DFT results

Ca<sub>3</sub>Ni<sub>8</sub>Sn (R3m) by DFT-r2SCAN => magnetic moment 0.10 μ_B/atom